crystal	space group	method	valence-band Nv*K* at the HSE06 level	mh* in the lightest direction (HSE06) [m_0]	mh* in the heaviest direction (HSE06) [m_0]	minimum same-k energy spacing between the topmost valence band and the next near the valence band maximum in HSE06 [eV]	assured Nv*K* for holes (HSE06)	assured m*_DOS,h (HSE06) [m_0]
monoclinic AgCd2GaSe4	Cm	HSE06	2.1	0.21	4.01	0.23	2.1	0.86